Computed values

crystal	symmetry	system	functional	result
PbCl2-type stannous chloride	-	Ga at the Sn position (Ga$_{\mathrm{Sn}}$), site fraction 1/8	rev-vdW-DF2	net spin moment of the cell 0.999 μB; largest spin moment on one atom 0.380 μB
NbSbF(11$\bar{2}$0) surface	R3m	4.6 Å slab	DFT (PBE)	surface energy 0.41 J/m2